First-principles data

Crystal; Space group; Method; ΔH_f [eV per atom]; expt.
Mg3ONBr; #160; r2SCAN+rVV10; -1.7; -
Cs2ScInF6; Fm-3m; r2SCAN+rVV10; -3.3; -
LaReRuSi2; #119; DFT (r2SCAN); -0.7; -
AlGeSe; #10; HSE06+D3; -0.5; -
L12 PaIr3; -; DFT (r2SCAN); -0.9; -
B2 thallous chloride; -; r2SCAN+rVV10; -1.2; formation enthalpy = -204 kJ/mol (cubic, 298 K)
In5Sb; #111; r2SCAN+rVV10; 0.0; -
CsSnICl2; #26; r2SCAN+rVV10; -1.5; -
CsVI3; Pm-3m; r2SCAN+rVV10; -1.2; -
LiMgIn2; #25; DFT (r2SCAN); -0.2; -
La2ThO4Te; #129; DFT (r2SCAN); -3.6; -
Th5SiSb3; C2/m; r2SCAN+rVV10; -0.9; -
ZrSnS2; #194; DFT (r2SCAN); -1.2; -
AlC2N3Te; #59; r2SCAN+rVV10; 0.0; -
BaSi2; R3m; DFT (r2SCAN); -0.4; BaSi2 (Pnma): formation enthalpy = -0.529 eV/atom (298 K)
Cr3Si-type V3Pt; -; DFT (PBEsol); -0.5; -
ScRu2Si2; #139; r2SCAN+rVV10; -0.8; -
Ca2Mg4Cd5; #72; DFT (r2SCAN); -0.2; -
KGa3; #119; DFT (r2SCAN); -0.2; -
α-iodic acid (hydrogen iodate); -; r2SCAN+D4; -0.5; formation enthalpy = -0.477 eV/atom (single crystal, 298 K)
Dy3BiGe3S12; #161; DFT (r2SCAN); -1.2; -
Sc2CuGe2; #12; DFT (r2SCAN); -0.7; -
Na5AgTe3; #156; DFT (PBEsol); -0.7; -
Ba2FeTaO6; P4/mmm; DFT (r2SCAN); -2.9; -